With GGA-PBEsol, we obtain for the strontium monofluorophosphate (001) surface (space group P2<sub>1</sub>/c) (film thickness 6.9 Å) an ionization potential of 6.94 eV.